When the yttrium rhodium zinc boride Y$_2$Rh$_4$Zn$_2$B (space group #139) is calculated with r2SCAN, the g(E$_F$) is 0.44 per eV per atom.
When the sodium zinc silicide Na$_6$ZnSi$_2$ (space group #12) is calculated with r2SCAN, the r2SCAN E$_g$ w/o SOC is 0.16 eV.
When intermetallic ScGa$_5$Al (space group #123) is calculated with r2SCAN, the imaginary part of the interband dielectric function at 3 eV is 16 and the imaginary part of the interband dielectric function at 5 eV is 7.1.
When Fe3Pt (space group Cmcm) is calculated with r2SCAN, the volume-specific absorption cross-section σ$_{abs}$/V of a small sphere in H₂O (400–700 nm) is 16 μm²/μm³ and the volume-specific absorption cross-section σ$_{abs}$/V of a small sphere in H₂O (700–1350 nm) is 4.6 μm²/μm³.
When Na$_2$Pb(CO$_3$)$_2$ (space group #148) is calculated with r2SCAN, the average volume per atom is 13.0 A^3/atom.
When intermetallic YAg$_2$Ga (space group #194) is calculated with r2SCAN, the G is 30.2 GPa, the elastic modulus is 81.4 GPa, the Poisson coefficient is 0.35, the mass per unit volume is 7.65 g/cm^3, the bulk modulus −V(∂P/∂V) is 87.8 GPa and the universal anisotropic index is 0.18.
We ran r2SCAN on intermetallic Ca$_3$Rh$_2$Au (space group #123) and found that its g(E$_F$) is 0.39 per eV per atom.
We ran r2SCAN shifted to the HSE06 gap on KAu(IO$_3$)$_4$ (space group #1) and found that its optical absorption edge at 1 μm⁻¹ (direct transitions only) is 3.64 eV, its calculated absorption threshold measured from the band-gap energy is 0.05 eV, its optical absorption edge at 10 μm⁻¹ (direct transitions only) is 3.79 eV, its direct optical absorption coefficient α at λ = 589 nm is 0.00 per μm and its limiting efficiency of a 0.5-micrometre-thick solar cell based on the direct absorption spectrum is 0.7 %.